Relaxed structures from a DFT study of the reaction As(CH3)3(g) → As(CH3)2* + CH3* (dissociative adsorption; As(CH3)2 goes to the As atom and CH3 to the Ga atom) at two bonded surface atoms (bare Ga and bare As) on clean GaAs(110)

They can include metastable forms and reference structures, such as a clean host or a free molecule. Learned potentials proposed many of the starting structures, and made any amorphous part.

A slab (As31C3Ga30H21), relaxed in r2SCAN+rVV10 with the first 24 atoms held:
85
Lattice="11.9806 0 0 0 11.2954 0 0 0 27.5" pbc="T T F"
H 0 0.529 6.033
H 3.994 0.529 6.033
H 7.987 0.529 6.033
H 1.997 3.73 6
H 5.99 3.73 6
H 9.984 3.73 6
H 0 6.176 6.033
H 3.994 6.176 6.033
H 7.987 6.176 6.033
H 1.997 9.378 6
H 5.99 9.378 6
H 9.984 9.378 6
As 0 1.412 7.282
As 3.994 1.412 7.282
As 7.987 1.412 7.282
Ga 1.997 2.824 7.282
Ga 5.99 2.824 7.282
Ga 9.984 2.824 7.282
As 0 7.06 7.282
As 3.994 7.06 7.282
As 7.987 7.06 7.282
Ga 1.997 8.472 7.282
Ga 5.99 8.472 7.282
Ga 9.984 8.472 7.282
Ga 3.991 5.57 9.239
Ga 7.993 5.57 9.24
Ga 11.976 5.568 9.237
Ga 0 11.226 9.247
Ga 3.994 11.223 9.243
Ga 7.987 11.223 9.24
As 1.996 4.161 9.292
As 5.991 4.164 9.292
As 9.984 4.152 9.303
As 1.996 9.81 9.292
As 5.99 9.809 9.29
As 9.984 9.812 9.289
Ga 5.984 8.373 11.248
As 0.002 1.324 11.27
As 3.996 1.323 11.266
As 7.988 1.323 11.257
Ga 1.998 2.743 11.263
Ga 5.994 2.744 11.262
Ga 9.985 2.744 11.29
As 3.988 6.954 11.266
As 7.989 6.962 11.265
As 11.979 6.957 11.262
Ga 1.994 8.382 11.256
Ga 9.988 8.385 11.252
As 1.99 9.833 13.239
As 5.99 9.816 13.228
As 9.993 9.841 13.231
As 9.98 4.143 13.295
As 1.992 4.169 13.267
As 5.999 4.168 13.271
Ga 3.996 5.581 13.33
Ga 8.009 5.584 13.322
Ga 11.963 5.579 13.319
Ga 3.994 11.234 13.319
Ga 7.984 11.238 13.302
Ga 0 11.273 13.345
Ga 1.979 2.332 14.835
Ga 5.985 2.309 14.816
Ga 2.022 8.007 14.797
Ga 5.991 8.003 14.804
Ga 10.006 8.02 14.792
Ga 9.953 2.514 15.109
As 7.967 1.097 15.441
As 3.981 1.14 15.48
As 11.968 1.154 15.496
As 0.02 6.828 15.453
As 4.005 6.806 15.484
As 8.007 6.838 15.461
H 7.321 4.554 17.314
As 9.626 3.535 17.447
H 10.117 5.97 17.842
H 7.243 2.86 17.882
C 7.772 3.808 17.967
H 11.57 4.997 18.127
C 10.496 5.054 18.29
H 9.624 1.188 18.351
H 11.205 1.949 18.61
C 10.128 2.102 18.662
H 7.747 4.158 18.999
H 10.268 5.028 19.356
H 9.833 2.369 19.676
